Computed values

## copper (Cu) [Fm-3m], N_i center, most favorable position, N 6-fold coordinated by Cu
r²SCAN results
closest N-Cu contact: 1.92 Å
distance from N to the nearest ideal Cu lattice site: 1.79 Å